Calculated properties

crystal; case; method; remark; activation energy from the local Arrhenius slope for gaseous product desorption at 250 °C [eV]; common logarithm of k_des in s⁻¹ for the volatile product at 250 °C
a-SiO₂ with a surface OH coverage of 4.1 per nm²; reaction O-H* + MoOCl4 → O-MoOCl3* + HCl, supercell area 1.45 nm², p_gas = 10 Pa; transition-state theory on HSE06-D3(BJ)//r²SCAN+rVV10; "not checked against measurements; one patch of a glass that a learned potential made; the slab has a lower form"; 0.37; 12.3